First-principles data

crystal  space group  method  remark  enthalpy of formation [eV atom⁻¹]
BaYAgS2Se  Cmcm, no. 63  HSE06  -  -1.80
MgPbCdCuTe4  P2/m, no. 10  BLYP  doubtful: it includes the strain energy of another functional's geometry  -0.28
ordered In0.5Ga0.5Se  R3m, no. 160  LDA  -  -0.40
InGa2B2As5  R3m  PET-OMAD-S (machine-learned potential)  -  0.08